Computed values

Formula, Symmetry, Case, Method, Remark, Result, experiment
cubic zirconium oxide sulfide(001) surface, "P213, cubic", 8.6 Å film, HSE06@PBE, -, electron affinity (EA) 2.42 eV, -
PbO-type iron monotelluride, -, "ultrathin sheet, 4 layers", optB88-vdW, -, net spin moment 1.03 μB/atom, -
chalcopyrite zinc tin diphosphide(110) surface, -, 8.0 Å film, PBEsol, -, electron affinity (EA) 4.55 eV, "ZnSnP2 (chalcopyrite, I-42d): electron affinity = 4.25 eV"
aluminium nitride(11-20) surface, -, 7.8 Å film, HSE03, -, electron affinity (EA) 2.66 eV, AlN (P63mc): electron affinity = 1.9 eV
trigonal Cd2SeTe(11-20) surface, "P3m1, trigonal", 4.5 Å film, PBEsol, -, ionization energy 5.76 eV, -
cubic PtBaP, "P213, cubic", "neutral Ba monovacancy, 24-atom cell", LDA, -, average outward relaxation of the first-neighbor shell around the defect -0.022 Å; max. displacement of host atoms 0.167 Å, -
orthorhombic BaSi6N8, "Imm2, orthorhombic", "C at the N position (site 1 of 3), 6.25% C", HSE06@PBE, -, calculated largest gap near E_F 2.619 eV; calculated occupied-unoccupied gap 1.522 eV; net spin magnetisation per cell 1 μ_B; largest local magnetic moment (spin contribution) 0.179 μ_B, -
K4Ag2SbAs, Amm2, -, r2SCAN, -, calculated VBM–CBM gap 1.45 eV, -
wurtzite cadmium(II) selenide(10-10) surface, "P63mc, hexagonal", 11.2 Å film, HSE06@PBE, -, calculated VBM–CBM gap 1.91 eV, bulk CdSe (P63mc): band gap = 1.7 eV (300 K)
rutile ruthenium oxide(001) surface, -, 6.2 Å film, MACE-MPA-0 (machine-learned potential), -, surface energy γ 1.60 J/m^2, -
orthorhombic NbTa2Ge6, "C222, orthorhombic", -, MACE-MPA-0 (machine-learned potential), without LO-TO splitting, maximum zone-center phonon frequency (no LO-TO splitting) 248 1/cm, -
In2Ga4AsSb5, Pm, "Sn substituting for In (next to 4 Sb), 1 in 4", PBEsol, -, DOS near E_F (about ±0.4 eV) 0.136 states/eV per atom, -
monoclinic digallium triselenide, -, "neutral Ga monovacancy (site 2 of 2), 30-atom cell", PBEsol, -, net spin magnetisation per cell 0.964 μ_B; largest local magnetic moment (spin contribution) 0.138 μ_B, -
BiLaO2I2, -, "As at the Bi position in a sheet, 1 in 4", PBE, -, cell parameter a 4.172 Å; vertical height h between the lowest and highest atoms 6.228 Å; mean dopant-site bond length (CN = 4) 2.352 Å; areal strain based on area per atom 3.136 %, -
LaP5, P21/m, "neutral La vacancy, 36-atom cell, La-rich", PBE, doubtful: it includes the strain energy of another functional's geometry, ΔE_f 4.70 eV, -
rhombohedral Pb2SeTe(11-20) surface, "R-3m, rhombohedral", 6.8 Å film, MACE-MPA-0 (machine-learned potential), -, surface energy γ 0.39 J/m^2, -